DFT results

Formula; Case; Theory; Remark; Stable charge from the valence band maximum to the conduction band minimum of In0.5Ga0.5As [e]
V_O defect in the interface region of Al2O3 on In0.5Ga0.5As(110); 5.5 Å into the amorphous Al2O3 from interface 2, the lower (110) face of In0.5Ga0.5As against Al2O3, at a site bonded to 3 Al; r²SCAN; "one site in one model; shallow levels aren't counted"; 0.00